When PbSiGe2 (space group No. 160) is calculated with DFT-LDA, the electronic DOS in a window of about ±0.4 eV centered on the Fermi energy is 0.179 states/eV per atom.
We ran DFT (PBE) on the Au-Pd-In compound AuPd9In2 (space group No. 65) (at 6 GPa) (remark: doubtful) and found that its electronic DOS in a window of about ±0.4 eV centered on the Fermi energy is 0.772 states/eV per atom.
When the tantalum niobium chromium nitride Ta3NbCr2N6 (space group No. 6) (spins alternating (001) planes) is calculated with DFT (PBE), the electronic DOS in a window of about ±0.4 eV centered on the Fermi energy is 0.462 states/eV per atom, the max. atomic spin moment ms is 1.544 Bohr magnetons and the energy referenced to the state obtained from a ferromagnetic (FM) initial guess is 48.00 meV per Cr atom.
When CrMoN2 (space group P-3m1) (P-3m1 order with 12% unlike pairs) is calculated with r2SCAN meta-GGA, the electronic DOS in a window of about ±0.4 eV centered on the Fermi energy is 0.567 states/eV per atom.
When the tantalum chromium carbide Ta3CrC2 (space group No. 194) is calculated with DFT (PBEsol), the electronic DOS in a window of about ±0.4 eV centered on the Fermi energy is 0.594 states/eV per atom.
When Pt4AlTlP3I3 (space group No. 156) (-4.5% uniaxial strain along [0001]) is calculated with DFT (PBEsol), the electronic DOS in a window of about ±0.4 eV centered on the Fermi energy is 0.407 states/eV per atom, the E(ε) − E(0) is 5.191 meV/atom and the uniaxial tensile stress (negative in compression) is -1.838 GPa.
We ran revTPSS on the tantalum niobium titanium nitride TaNbTiN3 (space group No. 187) and found that its electronic DOS in a window of about ±0.4 eV centered on the Fermi energy is 0.354 states/eV per atom.
When CsLuAg8Sb4 (space group C2/m) is calculated with DFT (PBEsol), the electronic DOS in a window of about ±0.4 eV centered on the Fermi energy is 0.248 states/eV per atom.
When Si2CGe (space group P3m1) is calculated with revPBE, the electronic DOS in a window of about ±0.4 eV centered on the Fermi energy is 0.178 states/eV per atom.
When the Ti-Ta-Nb-Ni compound TiTaNb2Ni8 (space group No. 160) is calculated with r2SCAN meta-GGA, the electronic DOS in a window of about ±0.4 eV centered on the Fermi energy is 1.255 states/eV per atom.
We ran PW91 on Ti3Ta5C4 (space group P3m1) (-1.5% uniaxial strain along [0001], other dimensions held) (remark: doubtful: the average over energy may be far from the value at the Fermi level itself, and can even change the other way) and found that its electronic DOS in a window of about ±0.4 eV centered on the Fermi energy is 0.609 states/eV per atom.
When the tin copper oxide Sn5CuO6 (space group No. 6) is calculated with DFT-LDA, the electronic DOS in a window of about ±0.4 eV centered on the Fermi energy is 0.182 states/eV per atom.
When Ru3AuAlB7 (space group Pm) (+2% biaxial strain in the (001) plane) is calculated with WC, the electronic DOS in a window of about ±0.4 eV centered on the Fermi energy is 0.298 states/eV per atom.
We ran DFT (PBEsol) on the nickel zinc oxide NiZnO2 (space group No. 115) (remark: not the ground state) and found that its electronic DOS in a window of about ±0.4 eV centered on the Fermi energy is 0.742 states/eV per atom and its max. atomic spin moment ms is 1.068 Bohr magnetons.
When α-silver difluoride (-3% uniaxial strain along [100]) is calculated with LAK, the electronic DOS in a window of about ±0.4 eV centered on the Fermi energy is 0.523 states/eV per atom.
When TaNBr (space group No. 156) (at 4.5 GPa) is calculated with DFT-LDA, the electronic DOS in a window of about ±0.4 eV centered on the Fermi energy is 0.400 states/eV per atom.